- single phosphorus diffusion step along Si⁰–Si³⁺–O in (110) Si–SiO2 interface structure C (entry 40 with Si–Si = 2.34 Å and Si–O–Si = 140°): HSE06 (CP2K, on relaxed structures, auxiliary basis: admm-tz2p, force limit: 0.025) migration barrier 1.53 eV